DFT results

compound; case; functional; remark; Hf 4f7/2 core-level binding energy (CLBE, from the surface's pre-adsorption vacuum level, aligned to one measured peak) [eV]
OH-terminated m-HfO2(-111) (terminal OH: 2.3 nm⁻², bridging OH: 2.3 nm⁻²); "surface Hf atom (bonded to 5 O, and to C of the adsorbate; 1.8 Å below the adsorbate-free surface's top heavy atom) beside intact adsorbed CF2, adsorption density 0.76 nm⁻²"; HSE06 ΔSCF on r2SCAN+rVV10 geometries; "its lab check passed, but had no case like this; its calibration, in a metal, may not carry over; at best metastable, as a reacted form is lower; a bond of the surface opens; less sure for a transition metal in a compound"; 21.27